First-principles data

compound	symmetry	method	calculated minimum direct band gap [eV]	expt.
Li4InVO6	#8	PBE0	4.851	-
defect chalcopyrite cadmium indium selenide	-	LDA	0.739	smallest direct gap 1.49 eV (β, absorption edge)